- Zr2TiN2 [Immm]: r2SCAN volume per atom 13 Å3/atom